DFT results

1. RuAl (ruthenium monoaluminide) [Pm3̄m], V_Al–Ar complex, 7 Al and 7 Ru neighbouring Ar, after migration of one Ru from its own sublattice to that of Al: PBEsol on rescaled r²SCAN geometries (remark: not checked against measurements; the small cell strains the interstitial, raising its energy; the lone vacancy reconstructs, with one Ru atom moved from its own site to a site of Al) vacancy trapping energy of interstitial argon neglecting zero-point energy (positive when trapping is favorable) 5.80 eV, Ar–vacancy binding energy (relative to interstitial Ar, positive for attraction, with r2SCAN ZPE correction) 5.82 eV